{"compound": "Pt", "space_group": "Fm-3m", "system": "In migration by the vacancy mechanism, path: the lowest for long-range travel, on Pt's site, paired with a vacancy of Pt", "method": "DFT-PBEsol", "migration barrier Em [eV]": 1.38}
{"compound": "Si(111), with one H on each top Si atom, after 5.2 exchanges per nm² of H for F", "system": "one impact of a neutral 50 eV Ar atom, incident along the normal, on a line that passes 1.28 Å from F 1.6 Å above the top and 1.25 Å from Si 0.1 Å below the top, slab at 0 K, depths below the host's highest atom, negative above it", "method": "r2SCAN molecular dynamics", "remark": "one trajectory, not a mean", "r(projectile–nearest atom) at t = 27.3 fs [angstrom]": 2.03, "r(projectile–nearest atom) at t = 32.3 fs [angstrom]": 2.14, "r(projectile–nearest atom) at t = 60.4 fs [angstrom]": 1.64, "r(projectile–nearest atom) at t = 130.7 fs [angstrom]": 2.87, "r(projectile–nearest atom) at t = 351.2 fs [angstrom]": 3.10, "r(projectile–nearest atom) at t = 553.8 fs [angstrom]": 2.73}
{"compound": "near-interfacial V_N (H added) in Si3N4/Si(001)", "system": "0.3 Å into the a-Si3N4 from interface 1", "method": "DFT-r2SCAN", "remark": "one site in one model; the defect moves or rebonds away from this site; includes a wider rearrangement of the stack; its depth differs with its charge; not checked against measurements", "H binding energy (positive if bound) relative to interstitial H 4.3 Å into amorphous Si3N4, Fermi level at the CBM of Si [eV]": -0.06}
{"compound": "reconstructed clean monoclinic HfO2(001) after O → 2 Cl replacement at a density of 5.7 per nm²", "system": "recoil ejection of HfCl4 from the surface, one trajectory at a recoil energy of 3.703 eV, collective outward-normal kick to HfCl4 including bridging ligands, 1 Hf-O and 2 Cl-Hf surface bonds, Hf 1.98 Å below the highest atom, 1.06 nm² cell, 0 K", "method": "r2SCAN molecular dynamics", "remark": "may be off, as the trajectory didn't conserve energy well", "net restoring force F acting on the recoiling HfCl4 at 497.03 fs [eV/Å]": 0.06, "net restoring force F acting on the recoiling HfCl4 at 590.02 fs [eV/Å]": 0.04}